Computed values

AlH(CH$_{3}$)$_{2}$/NiAl(110) adsorption system (Al/Ni-terminated, 8.5 CO/nm² preadsorbed), 0.94 nm² cell | RPBE//rev-vdW-DF2 (remark: the same calculation in rev-vdW-DF2 missed its lab check on clean surfaces; it binds differently on the clean surface) | adsorption energy difference from the bare surface (positive if weaker): 1.51 eV